crystal & symmetry & method & result \\
\hline
O6PdV2 & C2/c, No. 15 & r2SCAN & high-frequency dielectric constant 6.13; ε_ion 4.14; index of refraction (n) 2.48; birefringence 0.386; reflectance in the transparent region below the gap 0.180; electronic polarisability 18.9 Å³ per formula unit \\
Ag2InMg & Fm-3m, No. 225 & r2SCAN & unscreened plasma energy ħω_pl 7.7 eV; r.m.s. band velocity at the Fermi level 1.45 ×10⁶ m/s; logarithmic moment ωln of the Eliashberg function 8.0 meV; λ-weighted rms phonon frequency √⟨ω²⟩ 12 meV; λ⟨(ħω)²⟩ 48 meV²; median phonon energy weighted by α²F(ω)/ω 7.7 meV \\